Simulation summary

When a Si dangling bond (backed by three O) (charge +1; 3.4 Å into the amorphous SiO2 from the interface; nearest its centre are Si at 0.0 Å, O at 1.6 Å and O at 1.6 Å) in a stack of Si(001)–SiO2 interface model 4 is calculated with PBEsol on HSE06 geometries (remark: atoms' shifts narrowly missed their lab check; one small model of the interface), the defect-induced Si 2p BE shift in the initial-state approximation (one atom, 2.9 Å from the defect center) is 1.08 eV, the defect-induced Si 2p core-level binding energy shift (initial-state approximation, single atom at 3.0 Å from the defect centre, lower-valued of 2 groups there) is 0.80 eV, the initial-state contribution to the defect-induced Si 2p binding-energy shift ΔE_B of an individual atom 3.0 Å from the defect center (algebraically higher of 2 distinct shifts at that distance) is 1.41 eV, the defect-induced O 1s BE shift in the initial-state approximation (one atom, 3.0 Å from the defect center) is 1.21 eV, the defect-induced O 1s BE shift in the initial-state approximation (one atom, 3.5 Å from the defect center) is 0.66 eV and the defect-induced O 1s BE shift in the initial-state approximation (one atom, 3.6 Å from the defect center) is 0.71 eV.